| crystal | space group | system | theory | remark | result |
|---|---|---|---|---|---|
| Pd2AlSi2 | P-3m1 | - | MACE-MPA-0 (machine-learned potential) | without LO-TO splitting | top optical phonon 270 cm-1 |
| SnSiO₄ | I4̄, tetragonal | - | DFT (PBE) | - | volume 18.5 Å³/atom |
| ZrAl3-type Pd₃Tl | I4/mmm, tetragonal | +1.5% biaxial strain in the (110) plane | DFT (PBE) | doubtful | density of states within about 0.2 eV of the Fermi level 0.355 states/eV per atom |
| Cd₄P₆ICl | C2, monoclinic | +1.6% biaxial strain in the (010) plane, other dimensions held | DFT (PBE) | - | hole mass (harmonic mean over directions) 0.546 m_e; energy relative to the unstrained cell 3.011 meV/atom; mean in-plane stress, positive in tension 1.438 GPa |
| stannite CuZn₂GaS₄ | - | -1.5% uniaxial strain along [001] | DFT-LDA | - | calculated smallest direct gap 1.228 eV |
| TiTaC₂ | R3̄m, rhombohedral | +3% biaxial strain in the (0001) plane | DFT (PBEsol) | - | lattice constant a 3.190 Å; lattice constant c 14.84 Å; density 9.629 g/cm³; mean distance to the nearest neighbour 2.214 Å; shortest distance from Ti to its first shell of neighbours 2.210 Å; longest distance from Ti to its first shell of neighbours 2.210 Å |
| Ga₅AlN₆ | Cm, monoclinic | - | GFN1-xTB (tight binding) | - | volume 12.8 Å³/atom |
| SnS2 | - | sheet, +3% biaxial strain in its plane | PBEsol+D3(BJ) | - | hole mass (harmonic mean over directions) 0.489 m_e; energy relative to the unstrained cell 18.53 meV/atom; mean in-plane stress, positive in tension 2.407 N/m |
| SnGe₄C | P2₁, monoclinic | - | DFT (PBEsol) | - | energy of formation 0.29 eV/atom |
| CdPd | Pm-3m | - | SevenNet-l3i5 (machine-learned potential) | - | energy of formation -0.40 eV/atom |
| InB5N3P3 | Amm2 | - | r2SCAN+D3(BJ) | - | mean electron mass 0.17 m_e |
| Au₃CuSn₄ | C2/m, monoclinic | -2% biaxial strain in the (001) plane | optB88-vdW | - | volume 22.6 Å³/atom |